1. TbTaO4 (C2/c), N on O's site, site 8f at 0.24 0.47 0.21: r2SCAN with HSE06 band edges N_unpaired (q = +3) 0.00, N_unpaired (q = +2) 1, N_unpaired (q = +1) 0.00, N_unpaired (q = 0) 1, N_unpaired (q = -1) 0.00